Compound & Theory & Remark & Thermochemical threshold at 0 K [eV] \\
\hline
dissociative electron attachment to gas-phase WOCl4(C2H4) yielding Cl⁻ and WOCl3(C2H4) & PBE0-D3(BJ)//ωB97X-D3(BJ) & not checked against measurements & -0.82 \\
gas-phase ion-pair formation e⁻ + ScMe → Sc⁺ + CH3⁻ + e⁻ & PBE0-D3(BJ)//ωB97X-D3(BJ) & not checked against measurements & 8.76 \\